Calculated properties

When Au_{Ru} in MgRu2Ge2 (#127) (substituted fraction x = 1/12) is calculated with HSE06, the DOS near EF (about ±0.4 eV) is 0.255 states/eV per atom.
We ran optPBE-vdW on a neutral Xe interstitial in SrLaCu2As2 (P-3m1) (24-atom cell) and found that its DOS near EF (about ±0.4 eV) is 0.384 states/eV per atom.
When HfZr5N6 (#187) is calculated with r2SCAN+D3(BJ)-ATM, the DOS near EF (about ±0.4 eV) is 0.241 states/eV per atom.
When Ag3Br4Cl (Cm) is calculated with PBEsol, the DOS near EF (about ±0.4 eV) is 0.444 states/eV per atom and the formation energy referenced to the C2/m phases of Ag3Cl5 and Ag3Br5 is 0.428 meV/atom.
We ran PBEsol on Ti8MoSi3C3 (#1) (closely spaced impurity pair) and found that its DOS near EF (about ±0.4 eV) is 0.545 states/eV per atom.
When neutral V_{Au} in Ti6PtAu (#200) (32-atom supercell) is calculated with HISS, the DOS near EF (about ±0.4 eV) is 0.625 states/eV per atom.
When neutral V_{N} (next to 3 Hf and 3 Nb) in Hf3ZrNb2N6 (#187) (48-atom supercell) is calculated with MS-PBEl, the DOS near EF (about ±0.4 eV) is 0.341 states/eV per atom.
We ran SCAN on neutral V_{Ir} in Hf2IrAl3 (#166) (24-atom supercell) and found that its DOS near EF (about ±0.4 eV) is 0.663 states/eV per atom.
When Sb_{Si} (next to 5 Si, 4 V and 1 W) in VW2MoSi8 (#123) (substituted fraction x = 1/32) is calculated with r2SCAN+D3(BJ), the DOS near EF (about ±0.4 eV) is 0.198 states/eV per atom.
We ran AM05 on a neutral Y vacancy (next to 10 Al, 2 Au, 3 Pd and 2 Y) in Y2PdAuAl4 (Amm2) (32-atom cell) and found that its DOS near EF (about ±0.4 eV) is 0.406 states/eV per atom.
When Pd substituting for In in D019 Ti3In (P63/mmc) (1 in 6) is calculated with r2SCAN, the DOS near EF (about ±0.4 eV) is 1.225 states/eV per atom.
We ran HSE06 on Mo substituting for Sc in NiAs-type ScTe (P63/mmc) (1 in 24) and found that its DOS near EF (about ±0.4 eV) is 0.520 states/eV per atom.